r2SCAN+rVV10 gives C18H14N2S4 in P21/c, No. 14 a carbon 2p occupation number per atom of 2.7, a C 2p-band center vs. VBM (occupied states) of -5.80 eV, a hydrogen 1s occupation number per atom of 0.6, a H 1s-band center vs. VBM (occupied states) of -6.27 eV, a nitrogen 2p occupation number per atom of 3.0 and a N 2p-band center vs. VBM (occupied states) of -6.35 eV.